First-principles data

wurtzite GaN with La on 16.7% of the cation sites, (0001) film at -2% biaxial strain, one quasi-random Ga40La8N48 cell by DFT (LDA) (remark: not checked against measurements) => c-axis longitudinal speed of sound under open-circuit conditions 6.93 km s⁻¹